DFT results

Within r²SCAN+rVV10, InSe (0001) [P6_3/mmc] grown on cubic SnTe (111) is found to have a work of separation W_sep of 0.20 J/m^2, a shortest film–substrate distance of 3.27 angstrom and an interface dipole (ID) of -0.03 eV. cubic V3Sn (111) grown on hexagonal Dy (0001) was studied in r²SCAN+rVV10, where its work of separation W_sep equals 3.16 J/m^2, its shortest film–substrate distance equals 2.91 angstrom and its ΔΦ (V3Sn relative to Dy) equals 0.67 eV. Within r²SCAN+rVV10, hexagonal Al5C3N (0001) grown on trigonal TiS2 (0001) is found to have a work of separation W_sep of 0.91 J/m^2, a shortest film–substrate distance of 2.52 angstrom and an interface dipole (ID) of -1.31 eV. Within r²SCAN+rVV10, chalcopyrite AgGaTe2 (103) grown on chalcopyrite CuInTe2 (103), coincidence cell 2 is found to have an ideal work of separation of 1.19 J/m^2, a shortest cross-interface distance d_min of 2.57 angstrom and an interfacial dipole step Δ_dip of 0.34 eV. cubic YbHg (111) grown on cubic Ca (111) was studied in r²SCAN+rVV10, where its work of separation W_sep equals 1.50 J/m^2, its shortest film–substrate distance equals 2.94 angstrom and its ΔΦ (YbHg relative to Ca) equals 0.44 eV. CoAl (110)/Ta-terminated TaN (0001) (ε-TaN type) was studied in r²SCAN+rVV10, where its work of separation W_sep equals 5.23 J/m^2, its interfacial work of adhesion (bounded above by 2γ of the metal) equals 5.23 J/m^2, its equilibrium wetting angle θeq equals 17 ° and its equilibrium interfacial distance d0 equals 2.05 angstrom. Within r²SCAN+rVV10, cubic Lu2O3 (110) grown on cubic Y2O3 (110) is found to have a work of separation W_sep of 3.19 J/m^2, a shortest film–substrate distance of 2.17 angstrom and an interface dipole (ID) of 0.55 eV. cubic Ca3BiN (110) grown on orthorhombic PbZrO3 (100) was studied in r²SCAN+rVV10, where its work of separation W_sep equals 2.09 J/m^2, its shortest film–substrate distance equals 2.10 angstrom and its interface dipole (ID) equals -1.27 eV. Within r²SCAN+rVV10, CuPd(110) on Ta2C(01−11) (anti-CdI2 structure) (remark: this method failed its lab check) is found to have a work of separation W_sep of 3.70 J/m^2, an interfacial work of adhesion (bounded above by 2γ of the metal) of 3.70 J/m^2 and an equilibrium wetting angle θeq of 26 °. Within r²SCAN+rVV10, monoclinic Zn3Mo2O9 (001) grown on scheelite CaWO4 (001) is found to have a work of separation W_sep of 1.07 J/m^2, a shortest film–substrate distance of 2.13 angstrom and an interface dipole (ID) of -0.14 eV. monoclinic TaON (100) grown on rhombohedral ZnPtF6 (01-12) was studied in r²SCAN+rVV10, where its work of separation W_sep equals 1.15 J/m^2, its shortest film–substrate distance equals 2.01 angstrom and its interface dipole (ID) equals -1.09 eV. orthorhombic ScGe (010) grown on orthorhombic Rb2P3 (011) was studied in r²SCAN+rVV10 (remark: this method failed a lab check: work of separation), where its work of separation W_sep equals 0.83 J/m^2.